When Pt8MgSr3 in R3m, #160 is calculated with DFT-r2SCAN, the CIELAB lightness is 80, the color coordinate a* is 1, the CIE b* is 5 and the C* is 5.

When KCsO in R3m, #160 is calculated with r²SCAN+rVV10 shifted to the HSE06 gap, the calculated E_onset − E_g is 0.60 eV, the threshold energy for direct absorption of 10 per micrometer is 3.95 eV, the α at 589 nm (direct transitions only) is 0.00 per μm and the limiting efficiency of a 0.5-micrometre-thick solar cell based on the direct absorption spectrum is 2.4 %.

When CeLaBr4 in P2/m, #10 is calculated with DFT-HSE06, the calculated bandgap is 0.00 eV.

When NbTlF6 in Fm-3m, #225 is calculated with DFT-r2SCAN, the energy spacing of the two uppermost valence bands is 1.60 eV.

We ran r²SCAN+U on A-site-ordered Mn2NdBaO6 and found that its absorption cross section per particle volume (C_abs/V) for a small sphere immersed in water, 400 to 700 nm is 14 μm²/μm³ and its absorption cross section per particle volume (C_abs/V) for a small sphere immersed in water, 700 to 1350 nm is 23 μm²/μm³.

When the 119Sn Mössbauer spectrum of Sn2MoTi5 in I4/mmm, #139 is calculated with DFT-r2SCAN, the Sn isomer shift relative to CaSnO3 or SnO2 is 1.67 mm/s, the tin quadrupole splitting Δ is 0.77 mm/s, the principal component of the electric field gradient at the tin site is -9.27 ×10²¹ V/m² and the η_Q(Sn) is 0.05.

When IrNiTiSc in F-43m, #216 is calculated with DFT-r2SCAN, the Sc 3d partial density of states at the Fermi level per eV per Sc atom is 0.31, the Ti 3d partial density of states at the Fermi level per eV per Ti atom is 0.87, the Ni 3d partial density of states at the Fermi level per eV per Ni atom is 0.61 and the Ir 5d partial density of states at the Fermi level per eV per Ir atom is 0.22.

When In4Ag4Sr3 in Immm, #71 is calculated with DFT-r2SCAN, the 450 nm reflectance is 50 %, the 550 nm reflectance is 69 %, the 633 nm reflectance is 76 % and the 650 nm reflectance is 77 %.

We ran DFT-r2SCAN on MnNi12Ga3 in P4/mmm and found that its Mn local moment is 3.54 μB.

We ran DFT-r2SCAN on ZnIr2B in P63/mmc, #194 and found that its product of resistivity and electron mean free path along the least favourable axis is 8.30 ×10⁻¹⁶ Ω m².

We ran DFT-r2SCAN on Bi2AgF11 in Ibam, #72 and found that its wavelength of the reflectance dip is 700 nm and its reflectivity at the bottom of the spectral dip is 13 %.

We ran DFT-r2SCAN on ZnCu2Ca5 in I4/mcm, #140 and found that its CIELAB lightness is 88, its color coordinate a* is -1, its CIE b* is 4 and its C* is 4.